{"formula": "HfZrTa₂N₄", "sg": "R3m", "xc": "hybrid DFT (HSE06)", "calculated E_gap [eV]": 0.0}
{"formula": "Ga₅Al₃Se₅S₃", "sg": "P3m1", "case": "P = 6 GPa", "xc": "HSE12", "calculated E_gap [eV]": 1.4}
{"formula": "RuCo₂CuAl₄", "sg": "I4/mmm", "case": "-1.5% equibiaxial strain in (001)", "xc": "DFT (r2SCAN)", "calculated E_gap [eV]": 0.0}
{"formula": "GaBr2", "sg": "C2/m", "case": "at 6 GPa", "xc": "hybrid DFT (HSE06)", "calculated E_gap [eV]": 3.5}
{"formula": "Cs₄RbCuSb₂", "sg": "R3̄m", "xc": "B3LYP", "calculated E_gap [eV]": 1.6}
{"formula": "ZrNbSi₄C₆", "sg": "Pmm2", "xc": "DFT-PBEsol", "calculated E_gap [eV]": 0.0}
{"formula": "Co₂CrGaO₆", "sg": "R3", "case": "(0001) biaxial strain, ε∥ = +1.6%, ε⊥ = 0", "xc": "hybrid DFT (HSE06)", "calculated E_gap [eV]": 2.8}
{"formula": "Li₂HgSiS₃Se", "sg": "Cm", "case": "Cm ordering, 50% unlike pairs", "xc": "mBJ", "calculated E_gap [eV]": 2.9}
{"formula": "RhCo₂Ni₈", "sg": "C2/m", "case": "-1.6% equibiaxial strain in (010)", "xc": "DFT (r2SCAN)", "calculated E_gap [eV]": 0.0}
{"formula": "C9H5N", "sg": "P-1", "case": "+0.75% biaxial strain in the (001) plane", "xc": "r2SCANh", "calculated E_gap [eV]": 3.7}
{"formula": "Ta₂Ir", "sg": "I4/mmm", "case": "under uniaxial strain of -2% in the [001] direction", "xc": "hybrid DFT (HSE06)", "calculated E_gap [eV]": 0.0}
{"formula": "CdZn₃S₂Te₂", "sg": "R3m", "xc": "hybrid DFT (HSE06)", "calculated E_gap [eV]": 0.7}